First-principles data

MgVO3 (magnesium vanadium oxide) (R3c, No. 161) by r²SCAN → mass density 4.17 g cm⁻³, crystal binding energy relative to isolated atoms 5.74 eV atom⁻¹, DOS at EF 0.239 per eV per atom